{"formula": "Ag2Sb2SeS5", "sg": "Cm, monoclinic", "case": "6 GPa", "xc": "PBEsol", "density of states within about 0.2 eV of the Fermi level [states/eV per atom]": 0.513}
{"formula": "Ti3Co2Cu2Al", "sg": "Pmm2", "xc": "BLYP", "density of states within about 0.2 eV of the Fermi level [states/eV per atom]": 0.998, "spin polarisation near the Fermi level [%]": -7.47, "largest spin moment on one atom [μB]": 0.427}
{"formula": "C7H4F2Se", "sg": "P21/m", "case": "at 1 GPa", "xc": "r2SCAN+D4", "mean electron effective mass [electron masses]": 1.27}
{"formula": "AlPt6Mg5", "sg": "Immm, orthorhombic", "xc": "PBEsol", "remark": "without LO-TO splitting", "highest zone-center phonon frequency [cm⁻¹]": 349}
{"formula": "PbMgSSe", "sg": "P-6m2, hexagonal", "case": "biaxially strained by +0.8% in the (0001) plane", "xc": "PET-MAD-S 1.6+D3(BJ) (machine-learned potential)", "energy relative to the unstrained cell [meV/atom]": 1.019, "mean in-plane stress, positive in tension [GPa]": 0.876}
{"formula": "3R-NbS2", "xc": "LDA", "elastic constant C13 [GPa]": 11.87, "elastic constant C33 [GPa]": 65.25, "elastic constant C44 [GPa]": 10.26, "Poisson's ratio (Hill average)": 0.282}
{"formula": "CuAs2O4", "sg": "P42/mbc", "case": "-0.75% biaxial strain in the (110) plane", "xc": "rev-vdW-DF2", "remark": "doubtful", "hole mass (harmonic mean over directions) [m_e]": 3.070}
{"formula": "Au5Zn", "sg": "P-62m", "case": "-1.5% uniaxial strain along [0001], other dimensions held", "xc": "TM", "density of states within about 0.2 eV of the Fermi level [states/eV per atom]": 0.276}
{"formula": "PtCu4In", "sg": "P-6m2", "xc": "MACE-MPA-0 (machine-learned potential)", "elastic constant C11 [GPa]": 137.8, "elastic constant C12 [GPa]": 200.0, "elastic constant C13 [GPa]": 57.91, "elastic constant C33 [GPa]": 246.0, "elastic constant C44 [GPa]": 5.35}
{"formula": "Co3RuNbTa", "sg": "R3m, rhombohedral", "case": "biaxially strained by +2.4% in the (11-20) plane", "xc": "r2SCAN", "net magnetic moment [μB per atom]": 0.84}
{"formula": "HfBa2OS3", "sg": "Immm, orthorhombic", "case": "biaxially strained by -0.5% in the (001) plane", "xc": "r2SCAN", "energy relative to the unstrained cell [meV/atom]": 0.879, "mean in-plane stress, positive in tension [GPa]": -1.044}
{"formula": "HAlSeO5", "sg": "C2/c, monoclinic", "case": "cell parameters taken from HAlSO5", "xc": "PBEsol", "remark": "doubtful", "hole mass (harmonic mean over directions) [m_e]": 2.830}
{"formula": "Mn2Al3Ga3", "sg": "C222", "case": "+1.2% biaxial strain in the (001) plane", "xc": "PBEsol+DMFT", "largest lasting moment of a d shell in the paramagnet [μB]": 1.882, "largest instantaneous moment of a d shell [μB]": 2.535}
{"formula": "Pt2GeSi", "sg": "P4/nmm, tetragonal", "xc": "r2SCAN", "density of states within about 0.2 eV of the Fermi level [states/eV per atom]": 0.184}
{"formula": "BaCa5Ir2O12", "sg": "P1", "xc": "HSE06", "net magnetic moment [μB per atom]": 0.30}
{"formula": "BiAuSr", "sg": "I4_1md, tetragonal", "xc": "r2SCAN+SOC", "remark": "doubtful: it includes the strain energy of another functional's geometry", "energy relative to the P-6m2 structure [meV/atom]": 44.17}